According to HSE06 hybrid DFT, a gallium vacancy neighboring a scandium substitutional on gallium (VGa–ScGa) in wurtzite gallium mononitride (charge -1, spin 1, about Cs symmetry, nucleus: N with 3 Ga at 1.92 to 1.93 Å, with the most spin, mean of 2 alike) has a ¹⁴N isotropic hyperfine coupling constant of 18.7 MHz, a dipolar hyperfine coupling T of ¹⁴N (A∥ = A$_{iso}$ + 2T) of 19.2 MHz, a quadrupolar coupling constant C$_Q$ for nitrogen-14 of 4.14 MHz, a quadrupole asymmetry parameter of 0.03, a local spin population from Voronoi analysis of 0.847 electrons and a PAW-sphere s spin population of the atom of 0.024 electrons.
According to rev-vdW-DF2, Rh(hfac)(CO)2 adsorbed on Rh(211) precovered with 5.6 NH per nm² (1.78 nm² cell, hfac: hexafluoroacetylacetonate) has a maximum C-C bond length within the adsorbate of 1.54 Å and a longest carbon-fluorine bond length in the adsorbate of 1.36 Å.